First-principles data

* Cs2GeP2 (Ibam), -3.6% biaxial strain in the (100) plane: HSEsol+SOC lowest Γ-point phonon frequency excluding acoustic modes (imaginary reported as negative) 43.23 cm^-1
* In2MgSe4 (#121): DFT-r2SCAN lowest Γ-point phonon frequency excluding acoustic modes (imaginary reported as negative) 65.60 cm^-1, directionally averaged lattice thermal conductivity κL at room temperature 5.875 W m⁻¹ K⁻¹, phonon thermal conductivity κph in the plane normal to c at room temperature 6.458 W m⁻¹ K⁻¹, κL,c(300 K) 4.708 W m⁻¹ K⁻¹, directionally averaged lattice thermal conductivity at room temperature without isotope scattering 5.986 W m⁻¹ K⁻¹
* GaYSc6O12 (#148): DFT-PBEsol lowest Γ-point phonon frequency excluding acoustic modes (imaginary reported as negative) 118.2 cm^-1
* MnCrNb2 (#225): DFT-PBEsol lowest Γ-point phonon frequency excluding acoustic modes (imaginary reported as negative) 238.0 cm^-1